Computed values

We ran DD-PBE0 on HSE06 geometries on the $\mathrm{H_{i}}$–$\mathrm{Se_{Si}}$ complex in silicon-I (charge 0, spin 1/2, about C3v symmetry, nucleus: Se with 3 Si at 2.45 Å, part of the defect, 2.45 Å from the atom with the most spin) (remark: the cell is far too small for this state; the isotropic part lacks core polarization) and found that its selenium-77 isotropic hfcc is 777 MHz and its axial part b of the ⁷⁷Se hyperfine interaction (A∥ = a$_{iso}$ + 2b) is 16.5 MHz.